With rev-vdW-DF2, we obtain for dmbd adsorbed on Ru(10-11) (dmbd: 2,3-dimethylbutadiene) a shortest bond from adsorbate C to surface Ru of 2.19 Å and a longest C-C bond length within the adsorbate of 1.52 Å.